formula, symmetry, system, method, remark, substitution energy [eV]
monoclinic gallium(III) sulfide, -, "substitutional aluminum on the gallium site (site 1 of 2), on 1 of 16 sublattice sites", HSE06, doubtful: it includes the strain energy of another functional's geometry, -1.01
SnAs (tin arsenide), -, "substitutional aluminum on the arsenic site in a sheet, on 1 of 18 sublattice sites", HSE06, -, 1.49
Ti3Al2, #166, "substitutional tantalum on the titanium site (next to 6 Al and 8 Ti), on 1 of 21 sublattice sites", r2SCAN+rVV10, -, 0.48
Co2ZrSi2, #139, "substitutional zinc on the zirconium site, on 1 of 5 sublattice sites", HSE06, -, 3.89
InAlN2, R3m, "As substituting for N (next to 1 Al and 3 In), 1 in 16", LDA, doubtful: it includes the strain energy of another functional's geometry, 4.22
Na2Ba2UO2S4, #2, "substitutional phosphorus on the oxygen site, on 1 of 6 sublattice sites", vdW-DF2, doubtful: it includes the strain energy of another functional's geometry, 5.87
A15 chromium, -, "beryllium substitutional (12-fold site), on 1 of 32 sublattice sites", PET-OMat-S (machine-learned potential), -, -0.02
Ag2HgSiS4, #31, "substitutional zinc on the mercury site, on 1 of 4 sublattice sites", LDA, doubtful: it includes the strain energy of another functional's geometry, -1.16
PuRu2Si2, I4/mmm, "La substituting for Pu, 1 in 5", PET-OMat-S (machine-learned potential), -, -0.37
B2 nickel monoaluminide, #221, "substitutional indium on the nickel site, on 1 of 16 sublattice sites", MACE-MPA-0 (machine-learned potential), -, 3.35
Zr5TaGe4, #83, "substitutional indium on the germanium site, on 1 of 12 sublattice sites", PBEsol, -, 1.96
CsCl-type CoGa, -, "substitutional lead on the gallium site, on 1 of 16 sublattice sites", r2SCAN, doubtful, 2.43
V3C, #63, "substitutional oxygen on the carbon site, on 1 of 6 sublattice sites", HSE06, -, -1.16
ErAuCu4, #216, "substitutional lutetium on the erbium site, on 1 of 4 sublattice sites", MACE-MPA-0 (machine-learned potential), -, 0.01
NbMoSn4, #140, "substitutional antimony on the tin site, on 1 of 16 sublattice sites", r2SCAN+SOC, doubtful: it includes the strain energy of another functional's geometry, -0.20
Bi2TeO5, Aem2, "P substituting for Bi (3-fold site), 1 in 8", SevenNet-0 (machine-learned potential), doubtful: it includes the strain energy of another functional's geometry, -1.05
NiSnO3 (nickel stannate), #161, "substitutional iron on the nickel site, on 1 of 8 sublattice sites", PBEsol, -, -0.41
NiS6F2, C2/m, "Co substituting for Ni, 1 in 4", r2SCAN+rVV10, not the ground state, -0.02
MnRhP, P31m, "Ru substituting for Rh, 1 in 9", AM05, doubtful: it includes the strain energy of another functional's geometry, 0.45
TiPd2, #139, "substitutional antimony on the palladium site, on 1 of 18 sublattice sites", r2SCAN+SOC, -, -0.29
Cu3GaAl2Se6, #5, "substitutional phosphorus on the selenium site (site 4 of 6), on 1 of 12 sublattice sites", LDA, doubtful: it includes the strain energy of another functional's geometry, 0.99
Ca2In3, #43, "substitutional lead on the indium site (site 1 of 2), on 1 of 18 sublattice sites", r2SCAN, -, -0.01
Ba2NbIrO6, Fm-3m, "Rb substituting for Ba, 1 in 6", OFR2, doubtful: it includes the strain energy of another functional's geometry, 3.07
Y3Sc3In2N8, #6, "substitutional mercury on the indium site (site 1 of 2), on 1 of 4 sublattice sites", optB86b-vdW, doubtful: it includes the strain energy of another functional's geometry, 2.72